Simulation summary

Compound, Symmetry, Method, G [GPa], Young's modulus [GPa]
Cs2Rh4SiAs3, Amm2, r²SCAN, 33, 82
GeNaSe5Sr5, #38, r²SCAN, 22, 55